α-cristobalite SiO2(101) with 2.4 OSiMe3 and 2.4 OH per nm², C atom (in C3H6O2; bonded to 3 H and C) of reacted EtCOOH (turned into C4H9O2 (with CH3 from the slab, on Si)), coverage 0.61 per nm² by r2SCAN ΔSCF on r2SCAN+rVV10 geometries (remark: not checked against measurements; one of several forms of this termination; other products may be lower) → core-level C 1s binding-energy shift (relative to C bonded to 3 H and C in gaseous EtCOOH) -1.78 eV, initial-state part of the C 1s shift (relative to C bonded to 3 H and C in gaseous EtCOOH) -0.70 eV, final-state (screening) part of the C 1s shift (relative to C bonded to 3 H and C in gaseous EtCOOH) -1.08 eV